SiSn (F-43m, no. 216) was studied in DFT (LDA) (remark: doubtful: it includes the strain energy of another functional's geometry), where its energy relative to the R-3m structure equals -78.12 meV/atom.

HZO (HfZrO4) (I41/a, no. 88) was studied in DFT-PBEsol, where its energy relative to the R-3m structure equals -21.45 meV/atom.